DFT results

At the r²SCAN+D3(BJ) level, rhombohedral Sr$_{4}$TeSe$_{3}$ in R$\bar{3}$m (remark: without LO-TO splitting) shows a highest zone-center phonon frequency of 190 cm⁻¹.